Calculated properties

[PBE] Ca₄S₃O [Pm3̄m] (remark: doubtful: it includes the strain energy of another functional's geometry): E_mix (ref. CaO and CaS, both Fm3̄m) = 170.5 meV atom⁻¹